Calculated properties

formula	system	functional	remark	result
2×1-reconstructed clean Si(001)	reaction SiH3CH3(g) → SiH2CH3* + H* (dissociative adsorption; SiH2CH3 goes to the Ge atom and H to the Si atom) at the two atoms of one dimer (bare Si and bare Ge), 2.36 nm² surface cell	RPBE//r2SCAN+rVV10	not checked against measurements	adsorption energy before reaction (negative if bound) 0.04 eV; reaction energy (from the separated reactants to the product) -1.28 eV
AlN (wurtzite), Li content 4.17% and Ti content 8.33% of cation sites	unstressed, disorder represented by a single Al₄₂Ti₄Li₂N₄₈ quasirandom cell	r2SCAN+rVV10	-	density 3.300 g/cm³; effective polar phonon frequency (perpendicular to c) 655 cm-1; effective polar phonon frequency (along c) 584 cm-1